First-principles data

## Co4Si5 [I4/mmm, #139]
SevenNet-0 (machine-learned potential) results
bulk elastic modulus: 228 GPa